First-principles data

Q: What does r2SCAN give for tetragonal Co3Al2 [No. 123]?
A: The largest spin moment on one atom is 2.098 μB.